We ran r²SCAN+rVV10 on a single As adatom on bare InAs(110) and found that its closest As separation at the energetically most favourable adsorption site is 2.43 Å, its had at the global-minimum site (zero at the clean surface's outermost atom) is 1.04 Å, its net Bader charge at the lowest-energy adsorption site is -0.27 e and its unsigned Hirshfeld spin moment of the adatom in its ground-state adsorption site is 0.63 μ_B.